{"compound": "c-indium oxide", "system": "Mg replacing In next to a missing In atom, first In site 6-coordinate by O, mean 2.18 Å, second In site 6-coordinate by O, mean 2.19 Å, spin-only moments 0 μB (charge -2) and 1 μB (charge -3), charge -2 in a higher-lying local minimum", "method": "r²SCAN", "remark": "one charge is never the lowest (negative U); a lower electronic state was found; the pair isn't bound at some charges; one vibration describes it poorly; the host also self-traps holes; such barriers missed their lab check, and real ones can be far lower", "hole capture barrier E_b (classical, CCD, initial charge state q = -3) [eV]": 0.03}
{"compound": "A-type lanthanum oxide", "system": "Sb replacing La, spin magnetic moments of 1 and 0 μB in charge states +1 and 0, respectively", "method": "HISS", "remark": "one charge is never the lowest (negative U); such barriers missed their lab check, and real ones can be far lower", "classical electron capture barrier at charge +1 from the configuration coordinate diagram [eV]": 0.86, "E_b (Marcus), electron capture, q = +1 [eV]": 0.91}
{"compound": "boron nitride", "space_group": "#216", "system": "missing B atom, spin magnetic moments of 3 and 2 μB in charge states 0 and -1, respectively", "method": "HSE06", "remark": "the carrier changes its orbital on the way; such barriers missed their lab check, and real ones can be far lower", "hole capture barrier E_b (classical, CCD, initial charge state q = -1) [eV]": 2.42, "ΔE_b for h⁺ capture (Marcus), initial charge state -1 [eV]": 1.62}
{"compound": "beta-silicon nitride", "space_group": "#176", "system": "Mg replacing Si next to a Si antisite on the N site, N site with Si coordination number 3 and average bond distance 1.74 Å, supercell moment 1 μB for charge -2, 0 μB for charge -3", "method": "r²SCAN", "remark": "the pair isn't bound at some charges; such barriers missed their lab check, and real ones can be far lower", "classical electron capture barrier at charge -2 from the configuration coordinate diagram [eV]": 0.01, "E_b (Marcus), electron capture, q = -2 [eV]": 0.01, "ΔE_b for h⁺ capture (Marcus), initial charge state -3 [eV]": 1.53}
{"compound": "beta-Ga2O3", "space_group": "C2/m", "system": "N on O's site next to interstitial H, on the O site with 3 Ga neighbours at a mean 1.91 Å, net spin 1 μB at charge +3 and 0 μB at charge +2, in a metastable form at charge +2", "method": "HISS", "remark": "the pair isn't bound at some charges; the host also self-traps holes; such barriers missed their lab check, and real ones can be far lower", "hole capture barrier E_b (classical, CCD, initial charge state q = +2) [eV]": 0.04, "ΔE_b for h⁺ capture (Marcus), initial charge state +2 [eV]": 0.09}
{"compound": "4H-silicon carbide", "space_group": "#186", "system": "Ge replacing Si next to a missing C atom, on a hexagonal Si lattice site and a quasi-cubic C lattice site, total spin moment 1 μB in the +1 charge state and 0 μB in the 0 charge state", "method": "r²SCAN", "remark": "from an extrapolated curve; such barriers missed their lab check, and real ones can be far lower", "classical electron capture barrier at charge +1 from the configuration coordinate diagram [eV]": 0.24, "hole capture barrier E_b (classical, CCD, initial charge state q = 0) [eV]": 0.30}
{"compound": "monoclinic zirconia", "space_group": "#14", "system": "Cu replacing Zr, spin magnetic moments of 3 and 2 μB in charge states +2 and +1, respectively", "method": "HISS", "remark": "the same atoms are lower as another defect; the spin is unsure; the host also self-traps holes; from an extrapolated curve; such barriers missed their lab check, and real ones can be far lower", "hole capture barrier E_b (classical, CCD, initial charge state q = +1) [eV]": 0.06, "ΔE_b for h⁺ capture (Marcus), initial charge state +1 [eV]": 0.07}
{"compound": "rutile (titanium dioxide)", "system": "Cu replacing Ti, spin magnetic moments of 1 and 0 μB in charge states -2 and -3, respectively", "method": "DD-r²SCAN", "remark": "a lower electronic state was found; depends on the cell's size; such barriers missed their lab check, and real ones can be far lower", "classical electron capture barrier at charge -2 from the configuration coordinate diagram [eV]": 0.00, "E_b (Marcus), electron capture, q = -2 [eV]": 0.01}